| formula | space group | method | total energy with respect to the P$\bar{6}$2m configuration with 67% unlike-atom pairs [meV per atom] |
|---|---|---|---|
| hexagonal Ca$_{3}$Ag$_{3}$AsP$_{2}$ | P$\bar{6}$2c | DFT (r2SCAN) | 4.776 |